## Cr1 N1 O2 Ti1 [P-1]
DFT (r2SCAN) results
E_f: -2.28 eV atom⁻¹

## MgTiIr2 [Fm-3m]
DFT (r2SCAN) results
net magnetic moment μ: 0.00 μ_B/atom

## TlIn3S3 [Pnnm]
r2SCAN+rVV10 results
net magnetic moment μ: 0.00 μ_B/atom

## Cr1 Li2 O3 [C2/m]
r2SCAN+U results
volume per atom: 8.4 A^3/atom

## Cu5 Rb3 Se5 [P4/nmm]
r2SCAN+rVV10, for the best-conducting or the mean polarisation results
energy of the first plasmon for the polarisation of highest conductivity or averaged over polarisations: 1.26 eV

## Ba1 Nb1 O6 Ta1 [P-3]
r2SCANh results
volume per atom: 15.6 A^3/atom

## Cu1 Na2 O4 Ti1 [C2/m]
r2SCAN+U results
mass density: 4.32 g cm⁻³

## Ba3FeMo2O9 [P4/mmm], wavelength: 555, thickness: 200
r2SCAN, from the optical spectrum results
plasma frequency of the conduction electrons: 2.37 eV

## beta-Ge3N4 [P63/m]
r2SCAN, quasi-harmonic to first order results
r²SCAN orientation-averaged coefficient of linear thermal expansion at 300 K: 1.6 10⁻⁶/K
linear thermal expansivity α averaged from 300 K to 1000 K using the r2SCAN meta-GGA: 3.0 10⁻⁶/K
r2SCAN Grüneisen parameter γ at 300 K: 0.43
αV BT (300 K, r²SCAN): 0.94 MPa/K

## MgIn2SnP4 [I-42m], temperature: 300
r2SCAN+rVV10 results
κL along the highest-κ direction at 300 K (r2SCAN, BTE): 25.32 W m-1 K-1
isotopically pure average lattice thermal conductivity at 300 K (r2SCAN, BTE): 26.01 W m-1 K-1
4-phonon to total scattering rate ratio for heat-carrying modes (phonon BTE, r2SCAN, 300 K): 17.4 %
thermal-conductivity-weighted median phonon mean free path at 300 K from r2SCAN BTE calculations: 394.0 nm
lattice thermal conductivity along the a axis at 300 K from the Boltzmann transport equation with r2SCAN: 25.02 W m-1 K-1
lattice thermal cond. κ_latt ∥ b (T = 300 K, r2SCAN, Boltzmann eq.): 25.02 W m-1 K-1

## B2 Be1 C2 Mg2 Si1 [P3m1]
DFT (r2SCAN) results
E_f: -0.13 eV atom⁻¹

## LaSc3Te6 [C2/m], (001) surface
DFT (r2SCAN) results
E_surf: 0.51 J/m^2